Simulation summary

β-Ga<sub>2</sub>O<sub>3</sub> in C2/m, No. 12, nitrogen interstitial (N<sub>i</sub>), charge +2, C1 symmetry, local vibrational mode: the 2nd highest of 2 | DFT (r2SCAN) (remark: its lab check passed, but had no case like this) | harmonic vibrational frequency: 945 cm-1 | ν̃_harm (¹⁴N → ¹⁵N at the defect's N): 924 cm-1 | harmonic vibrational frequency with ¹⁸O substituted for ¹⁶O at an O site 1.39 Å from the defect N atom: 934 cm-1
zinc-blende GaAs in F-43m, Er on Ga's site, neutral | HSE06 (partly with r2SCAN force constants) + T-matrix and Boltzmann transport (remark: the same calculation in r2SCAN missed its lab check; from a small supercell, whose images affect the defect strongly) | defect concentration n<sub>d</sub> that lowers κ<sub>L</sub> by 10% at room temperature: 2.9e+18 cm⁻³ | defect concentration n<sub>d</sub> that lowers κ<sub>L</sub> by 50% at room temperature: 7.8e+19 cm⁻³
amorphous InGaZnO<sub>4</sub> quenched at 3 K/ps, O atom (of a hydroxyl; neighbours Zn at 1.95 Å (which has 4 O), In at 2.17 Å (4 O); H at 0.984 Å; 0.98 Å from the defect) at interstitial H (charge -1; as a hydroxyl; nearest metals Ga at 2.5 Å, Zn at 2.5 Å, In at 2.6 Å, In at 2.6 Å and Zn at 3.3 Å) | LAK ΔSCF on r2SCAN geometries (remark: a learned potential made the glass; it may ionize in a larger cell; metals trap two of the electrons, and in HSE06 such forms are almost never as stable as charge +1; without the cell's charged background, about 0.2 eV higher per unit of positive charge) | O 1s XPS binding energy shift vs. the mean over O atoms in the defect-free film: 0.09 eV
Pca2_1 ZrO<sub>2</sub> with 12.5 cat.% La filling consecutive cation layers one by one along the a axis and compensating V_O on 3.12% of O sites, no external stress, supercell composition Zr<sub>28</sub>La<sub>4</sub>O<sub>62</sub> | r2SCAN+rVV10 (remark: a more distorted form of the stress-free polar phase is lower) | average Bader charge per La atom: 2.15 e | average Bader charge per Zr atom: 2.68 e | average Bader charge per O atom: -1.35 e
polar orthorhombic (Pca21) Hf0.25Zr0.75O2 with Ge on 3.12% of the cation sites, stress-free, one quasi-random Zr24Hf7GeO64 cell | DFT (LDA) (remark: not checked against measurements) | a lattice parameter: 5.212 Å | b-axis lattice constant: 4.998 Å | unit-cell dimension along the c axis: 5.018 Å
Zr(NEtMe)4 adsorbed on bare anatase TiO2(101), coverage 0.52 per nm², intact | r2SCAN+rVV10 (remark: partly dissociated, with a bond stretched by over 18%) | surface preparation energy (distortion to the adsorption geometry): 2.89 eV | energy cost of distorting the adsorbate from its free geometry to its adsorbed geometry: 4.56 eV | interaction energy between the deformed adsorbate and the deformed surface: -10.71 eV | E<sub>ads</sub>,nl (nonlocal dispersion part of the adsorption energy): -1.34 eV
hydroxylated α-Al2O3(0001), with 15.3 bridging OH per nm², Ru atom (in C8H10O2Ru; bonded to 6 C, and to O of the surface) of the adsorbed product of the step Ru(dmbd)(CO)3 → Ru(dmbd)(CO)2* + CO (dmbd = 2,3-dimethylbutadiene), coverage 0.73 per nm² | HSE06 ΔSCF on r2SCAN+rVV10 geometries (remark: its lab check passed, but had no case like this; its calibration, in a metal, may not carry over; the product may have lower forms; less sure for a transition metal in a compound) | Ru 3d5/2 core ionization energy (relative to the vacuum level of the surface with no adsorbate, calibrated using one experimental peak): 285.72 eV
Zr-for-Hf substitution at the (010)-plane 180° ferroelectric domain wall in o-phase (Pca2_1) HfO<sub>2</sub>, with the tetragonal pattern reversed and the polar layers in register, which is locally Pbca, at -2% biaxial strain across the polar axis, charge 0, defect at (0, 0, 0) of the non-polar parent's cell, one defect per 52 Å² of wall | HSE06 on r2SCAN+rVV10 geometries (remark: not checked against measurements) | E<sub>bind</sub> (defect–wall, positive when attractive): 0.001 eV | magnitude of the energy change of the defect from one domain to the other: 0.001 eV
HfZrO<sub>4</sub> in Pc, No. 7, carbon–vacancy defect pair (C<sub>O</sub>–V<sub>O</sub>), polar orthorhombic phase, Hf and Zr in alternate (001) planes, charge -1, spin 1/2, on the O site with 1 Hf and 2 Zr at a mean 2.11 Å and the O site with 2 Hf and 2 Zr at a mean 2.19 Å, about C1 symmetry, nucleus: O with 2 Zr at 2.13 to 2.18 Å and 2 Hf at 2.13 to 2.28 Å, 2.18 Å from the atom with the most spin | DD-PBE0 on HSE06 geometries (remark: this charge is never the stable one) | ¹⁷O A<sub>iso</sub>: -17.6 MHz | electron–nuclear dipolar coupling constant T for ¹⁷O (A∥ = A<sub>iso</sub> + 2T): -2.22 MHz | nuclear quadrupole coupling constant of ¹⁷O: -1.17 MHz | atomic spin population (Voronoi partitioning): 0.017 electrons
Ga-Zn-O in the amorphous phase (Ga:Zn at. ratio 1:2), O atom (bonded to 2 Ga and 1 Zn; 2.75 Å from the defect) (the lower in coupling of 2 such) at an O vacancy (charge +2; the missing O was bonded to 1 Ga and 2 Zn; nearest metals Zn at 2.1 Å, Ga at 2.5 Å, Zn at 2.5 Å, Ga at 2.6 Å and Ga at 3.7 Å) | DFT (r2SCAN) (remark: such values missed their lab check; a learned potential made the glass) | electric quadrupole coupling constant C_Q of the O-17 nucleus: 4.33 MHz | quadrupole asymmetry parameter η: 0.49
substitutional H on an O site in amorphous gallium zinc oxide (Ga/Zn = 5/1), site-averaged | DD-PBE0 (remark: a learned potential made the glass; not checked against measurements; leaves out levels buried in the valence band, so may be too shallow) | occupied Kohn–Sham defect level relative to the CBM, q = -1: -3.11 eV
N–Ca pair (neutral atoms, isolated), lowest-energy state found, zero impact parameter, as a function of c.m. collision energy | scalar-relativistic ωB97M-V (remark: not checked against measurements; the basis may hold a barely bound electron too tightly) | classical turning point at 300 eV: 0.545 Å